Calculated properties

Calculations on Rb3Y(AsO4)2 (P-3m1) with r2SCAN shifted to the HSE06 gap yield a photon energy at which the direct absorption coefficient reaches 1 μm⁻¹ of 6.66 eV, a calculated absorption onset relative to the band gap of 0.89 eV, a photon energy at which the direct absorption coefficient reaches 10 μm⁻¹ of 7.01 eV, a direct absorption coefficient at 589 nm of 0.00 per μm and a η_max of an ideal 0.5 μm thick solar cell (direct transitions only) of 0.0 %. With r2SCAN+U+rVV10 shifted to the HSE06 gap, we obtain for Cs2LiMoCl6 (R-3m) a photon energy at which the direct absorption coefficient reaches 1 μm⁻¹ of 3.83 eV, a calculated absorption onset relative to the band gap of 0.21 eV, a photon energy at which the direct absorption coefficient reaches 10 μm⁻¹ of 5.00 eV, a direct absorption coefficient at 589 nm of 0.00 per μm and a η_max of an ideal 0.5 μm thick solar cell (direct transitions only) of 0.2 %. With r2SCAN shifted to the HSE06 gap, we obtain for BiGaTeO6 (P312) a photon energy at which the direct absorption coefficient reaches 1 μm⁻¹ of 3.78 eV, a calculated absorption onset relative to the band gap of 0.20 eV, a photon energy at which the direct absorption coefficient reaches 10 μm⁻¹ of 4.29 eV, a direct absorption coefficient at 589 nm of 0.00 per μm and a η_max of an ideal 0.5 μm thick solar cell (direct transitions only) of 0.3 %. With r2SCAN shifted to the HSE06 gap, we obtain for Li2PbCl4 (I-42d) a photon energy at which the direct absorption coefficient reaches 1 μm⁻¹ of 4.91 eV, a calculated absorption onset relative to the band gap of 0.62 eV, a photon energy at which the direct absorption coefficient reaches 10 μm⁻¹ of 5.11 eV, a direct absorption coefficient at 589 nm of 0.00 per μm and a η_max of an ideal 0.5 μm thick solar cell (direct transitions only) of 0.0 %. With r2SCAN+rVV10 shifted to the HSE06 gap, we obtain for RbGaCl3 (P21/c) a photon energy at which the direct absorption coefficient reaches 1 μm⁻¹ of 5.33 eV, a calculated absorption onset relative to the band gap of 0.03 eV, a photon energy at which the direct absorption coefficient reaches 10 μm⁻¹ of 5.34 eV, a direct absorption coefficient at 589 nm of 0.00 per μm and a η_max of an ideal 0.5 μm thick solar cell (direct transitions only) of 0.0 %. With r2SCAN+rVV10 shifted to the HSE06 gap, we obtain for C26H34O8 (P1) a photon energy at which the direct absorption coefficient reaches 1 μm⁻¹ of 5.41 eV, a calculated absorption onset relative to the band gap of 0.91 eV, a photon energy at which the direct absorption coefficient reaches 10 μm⁻¹ of 6.74 eV, a direct absorption coefficient at 589 nm of 0.00 per μm and a η_max of an ideal 0.5 μm thick solar cell (direct transitions only) of 0.0 %. With r2SCAN+U shifted to the HSE06 gap, we obtain for CuCr2(P2O7)2 (P21/c) a photon energy at which the direct absorption coefficient reaches 1 μm⁻¹ of 3.85 eV, a calculated absorption onset relative to the band gap of 0.10 eV, a photon energy at which the direct absorption coefficient reaches 10 μm⁻¹ of 4.11 eV, a direct absorption coefficient at 589 nm of 0.00 per μm and a η_max of an ideal 0.5 μm thick solar cell (direct transitions only) of 0.2 %. Calculations on LaSiBO5 (P3121) with r2SCAN shifted to the HSE06 gap yield a photon energy at which the direct absorption coefficient reaches 1 μm⁻¹ of 7.17 eV, a calculated absorption onset relative to the band gap of 0.07 eV, a photon energy at which the direct absorption coefficient reaches 10 μm⁻¹ of 7.93 eV, a direct absorption coefficient at 589 nm of 0.00 per μm and a η_max of an ideal 0.5 μm thick solar cell (direct transitions only) of 0.0 %.